Calculations on the (101) surface of MgSc3Au2 in P4/mmm (13.0 Å film) with MS-B86bl yield a WF of 3.57 eV.

Calculations on a ZnCa3(100) slab in Pnma, No. 62 (slab thickness = 7.9 Å) with DFT-r2SCAN yield a WF of 2.48 eV.

With DFT-PBEsol, we obtain for a Cu7Rh3(100) slab in C2/m, No. 12 (slab thickness = 12.9 Å) a WF of 4.48 eV.

Calculations on an AuPd2(001) slab in C2/c, No. 15 (slab thickness = 4.6 Å) with DFT-PBEsol yield a WF of 5.52 eV.

Calculations on a Nb3TiC2N2(100) slab in I4/mmm, No. 139 (slab thickness = 4.4 Å) with DFT-HSE06 (remark: doubtful) yield a WF of 2.86 eV.

Calculations on an α-Po(111) slab (slab thickness = 11.4 Å) with HSE12s (remark: doubtful) yield a WF of 5.39 eV.

Calculations on a Cu4Ni(101) slab in I4/mmm, No. 139 (slab thickness = 7.4 Å) with DFT-PBEsol yield a WF of 4.70 eV.

Calculations on the (111) surface of ZrCd3 in Pm-3m (12.5 Å film) with DFT-PBEsol yield a WF of 3.75 eV.

With r²SCAN+SOC, we obtain for a CuIrBa(100) slab in C2/m, No. 12 (slab thickness = 15.9 Å) a WF of 2.44 eV.

Calculations on a Ga2In2Mg(100) slab in P4/mbm, No. 127 (slab thickness = 10.8 Å) with DFT-PBEsol yield a WF of 4.18 eV.

Calculations on a Zr5C2N3(110) slab in I4/mmm, No. 139 (slab thickness = 6.9 Å) with DFT-HSE06 (remark: doubtful) yield a WF of 2.63 eV.

Calculations on an atomically thin sheet of NbHf2Te2 in I4/mmm, No. 139 (1L) with r²SCAN+D3(BJ) yield a WF of 3.95 eV.

Calculations on a (100) film of Ca4Sb2N (about 10 Å thick (on the ordered crystal's own axes), with Zn for the outermost Ca) with DFT-PBEsol yield a WF of 3.13 eV.

Calculations on a BiAgMg(110) slab in F-43m, No. 216 (slab thickness = 16.4 Å) with DFT (LDA) yield a WF of 4.36 eV.

Calculations on the (11-20) surface of Hf6CN2 in P-31m (11.1 Å film) with vdW-DF3-opt2 yield a WF of 3.63 eV.

Calculations on a (100)-oriented slab of InIr2Ca2 (thickness: approx. 10 Å, indexing: ordered cell) with DFT-r2SCAN yield a WF of 2.91 eV.

With AM05, we obtain for a (010)-oriented slab of Ag3O4 (thickness ≈ 9 Å, S substituted for the outermost O) (remark: doubtful) a WF of 5.61 eV.

Calculations on a Pd8Rh(110) slab in I4/mmm, No. 139 (slab thickness = 11.6 Å) with r²SCAN+SOC yield a WF of 5.05 eV.

Calculations on a GaCoMnNb(110) slab in F-43m, No. 216 (slab thickness = 4.2 Å) with DFT-PBEsol yield a WF of 4.38 eV.

Calculations on the (100) surface of CeTiGe in P4/nmm (6.0 Å film) with DFT-PBEsol yield a WF of 3.39 eV.

With DFT-HSE06, we obtain for the (111) surface of Ti6CSb2 in Fm-3m (19.1 Å film) a WF of 4.08 eV.

Calculations on a (10-10) film of Y4PdZn2Al (about 7 Å thick ({211} on the underlying cubic axes)) with DFT-HSE06 yield a WF of 3.24 eV.

Calculations on a SnGaAu3(010) slab in P2_1/m, No. 11 (slab thickness = 4.2 Å) with DFT-PBEsol yield a WF of 4.47 eV.

Calculations on a Ni5Co4Fe4(100) slab in I4/m, No. 87 (slab thickness = 4.5 Å) with DFT-r2SCAN yield a WF of 4.31 eV.